Computed values

formula	space group	system	functional	remark	theoretical band gap [eV]	experimental value
Hg₂SiTe₄	I4̄2m, #121	-	hybrid DFT (HSE06)	-	1.41	-
Ru₂ScAs₂	Fmmm, #69	-	hybrid DFT (HSE06)	-	0.00	-
Pt3Ag7	-	(110) film, about 9 Å thick ({111} on the underlying cubic axes), with Hg for the outermost Ag	hybrid DFT (HSE06)	-	0.00	-
Li₅SbO₅	C2/m, #12	-	DFT (r2SCAN)	-	3.89	-
RbHgTlCl6	P312	(11-20) surface, 13.6 Å film	DFT (r2SCAN)	-	2.72	-
CrBaS₂	P4/nmm, #129	(100)-oriented surface, d_slab = 4.5 Å	hybrid DFT (HSE06)	doubtful	0.93	-
Bi₃Te₂Se₂	C2/m, #12	(110)-oriented surface, d_slab = 12.5 Å	BEEF-vdW	-	0.00	-
MnKF₄	P2₁/c, #14	-	hybrid DFT (HSE06)	-	4.09	-
BaSrPtZn	R3m	(11-20) surface, 8.9 Å film	DFT (r2SCAN)	-	0.00	-
Y5PtAu4	P4/mmm	(101) surface, 3.5 Å film	hybrid DFT (HSE06)	-	0.00	-
Al₃Co₂Ru	P4/mmm, #123	-	hybrid DFT (HSE06)	-	0.00	-
Pb₄SrSe₄S	Immm, #71	-	hybrid DFT (HSE06)	-	1.39	-
SiTe	Cmc2₁, #36	2D sheet, 2-layer	rev-vdW-DF2	-	0.29	bulk SiTe (amorphous): optical gap = 1.24 eV (mobility edge to mobility edge transition, pump-probe reflectivity)
SnCsS₃	-	(110)-oriented slab, ≈7 Å thick, S → Se substitution at the outermost S sites	HISS	-	3.38	-
CdKSbCl₆	P312, #149	(112̄0)-oriented surface, d_slab = 10.3 Å	DFT-PBEsol	-	3.19	-
Ga₂Pd₂ScLa	P3̄m1, #164	(101̄0)-oriented surface, d_slab = 11.5 Å	vdW-DF	-	0.00	-
Rb3TaSe2Po2	Fmm2	(110) surface, 8.5 Å film	DFT (LDA)	-	1.62	-
Al₆SbPAs₄	Cm, #8	-	GW (G0W0@PBE)	-	1.79	-
VCoO₄	Cmcm, #63	(100)-oriented surface, d_slab = 8.1 Å	hybrid DFT (HSE06)	-	1.61	-
Pt	-	(101̄0)-oriented slab, ≈10 Å thick, Pt → Ir substitution at the outermost Pt sites	DFT (r2SCAN)	-	0.00	-
Mn2CoAl2B2	Cmmm	(100) surface, 4.3 Å film	PBEsol+DMFT	-	0.00	-
Cr₂Zr₂HfN₅	C2/m, #12	-	hybrid DFT (HSE06)	-	0.00	-
BaKSb	P6₃/mmc, #194	-	hybrid DFT (HSE06)	-	0.84	-
VLaOSe₂	C2/m, #12	(010)-oriented surface, d_slab = 5.8 Å	DFT (r2SCAN)	-	0.00	-
Pd5AuCu8	Amm2	-	DFT (LDA)	-	0.00	-
AlY₃Se₂	Immm, #71	(001)-oriented surface, d_slab = 19.0 Å	DFT-PBEsol	-	0.00	-
Ga2Si2O7	P21/c	(010) surface, 4.7 Å film	DFT-PBEsol	-	2.45	-
AuCNS	C2/c, #15	-	hybrid DFT (HSE06)	-	3.86	-
ordered MoS₀.₅Te₁.₅	C2/m, #12	2D sheet, 2-layer	GW (G0W0@PBEsol)	-	1.12	-
RbO4Br	Pnma	(100) surface, 4.7 Å film	DFT-PBEsol	-	3.82	-
Lu2O2Se	P63/mmc	(11-20) surface, 3.7 Å film	SCAN+rVV10	-	2.83	-
ULi₆O₆	R3̄m, #166	-	HISS+SOC	-	4.74	-